Simulation summary

We ran one-shot HSE06 on r2SCAN+rVV10 orbitals and geometries on a free-standing (011) film of 8 cation layers cut from polar orthorhombic (Pca21) ZrO2 (polar axis c, with 3 × (O replaced by NH) on each face per 38 Å² cell) (remark: not checked against measurements; it may have no barrier to the lower form; sensitive to the arrangement of H; only metastable; the k-mesh can miss a band edge) and found that its bulk-referenced electron affinity (positive polarization face) is 0.18 eV and its bulk-referenced electron affinity (negative polarization face) is 1.20 eV.
When a vacuum-separated Hf0.5Zr0.5O2 (101) slab containing 3 cation planes and constructed from the tetragonal structure (space group P42/nmc) (cations ordered in alternating Hf and Zr planes, 4 H2O added to each face of the 45 Å² surface cell, Miller indices for a 3.6 × 3.6 × 5.2 Å cell) is calculated with r2SCAN+rVV10 (remark: not checked against measurements; it may have no barrier to the lower form; sensitive to the arrangement of H; only metastable; the k-mesh can miss a band edge), the bulk-referenced EA on the higher-vacuum-level side of the slab is 1.04 eV and the χ (bulk CBM, lower-E_vac side) is 1.01 eV.
We ran HSE06 on r2SCAN+rVV10 geometries on a vacuum-separated HfO2 (110) slab containing 8 cation planes and constructed from the non-centrosymmetric orthorhombic structure (space group Pca2_1) (polar axis along c, in-plane lattice parameters relaxed, areas refer to the as-cut cell, clean surfaces) (remark: not checked against measurements; the k-mesh can miss a band edge) and found that its electron affinity (EA) based on the bulk conduction band edge, averaged over the top and bottom surfaces is 0.82 eV.
When I41/amd TiO2 (anatase) as a freestanding (112) slab 6 cation layers thick (bare surfaces) is calculated with one-shot HSE06 on r2SCAN+rVV10 orbitals and geometries (remark: not checked against measurements; one-shot gaps come out too wide in this compound; the k-mesh can miss a band edge), the electron affinity (EA) based on the bulk conduction band edge, averaged over the top and bottom surfaces is 4.81 eV.